Calculated properties

At the rev-vdW-DF2 level, CdTlSbBr6 [P312] shows an electron effective mass of 1.09 m0. At the PBEsol level, ordered Cd0.6Zn0.4Se0.4Te0.6 [R3m] shows an electron effective mass of 0.06 m0. At the mBJ level, ordered Sn0.5Si0.5BiTe3 [P31m] (remark: doubtful) shows an electron effective mass of 0.14 m0. According to PBEsol, tantalum iridium aluminum antimonide (Ta2Ir2AlSb) [I-42d] (remark: doubtful) has an electron effective mass of 0.27 m0. According to PBEsol, ordered Si0.5Ge0.5C [Pmn21] has an electron effective mass of 0.37 m0. According to MS0, cesium zinc iodide (CsZnI3) [C2/m] (remark: doubtful) has an electron effective mass of 0.89 m0. According to TASK, RhAsP [P21] has an electron effective mass of 1.64 m0. At the r2SCAN+D3(BJ) level, Zn3AsPO8 [P1] shows an electron effective mass of 0.39 m0.